DFT results

| formula | space group | method | tuned share of exact exchange at short range [%] | spread of the Wannier function that it's tuned on [Å²] |
|---|---|---|---|---|
| monoclinic Sr2YNbO6 | P2_1/c | an optimally tuned hybrid (PBE-based) | 24.7 | 1.28 |
| monoclinic SrAl4O7 | C2/c | an optimally tuned hybrid (PBE-based) | 37.2 | 0.90 |
| tetragonal KNbF6 | P4_2/mcm | an optimally tuned hybrid (PBE-based) | 42.5 | 3.02 |
| orthorhombic BiNbO4 | - | an optimally tuned hybrid (PBE-based) | 21.3 | 1.19 |
| tetragonal Ba8Zr3Sb4O24 | I4/mmm | an optimally tuned hybrid (PBE-based) | 24.6 | 1.49 |
| tetragonal AgGaTe2 | I-42d | an optimally tuned hybrid (PBE-based) | 30.3 | 3.18 |
| BaZrN2 | P4/nmm | an optimally tuned hybrid (PBE-based) | 14.8 | 2.66 |
| MgSnP2 | I-42d | an optimally tuned hybrid (PBE-based) | 23.6 | 3.00 |